Computed values

Hf2RhAl3 (space group R-3m, #166), Au replacing Rh, 1 of 4 replaced / PBEsol+DMFT / largest persistent d-electron local moment in the paramagnet 0.066 Bohr magnetons / maximum instantaneous local moment of a d shell 1.180 Bohr magnetons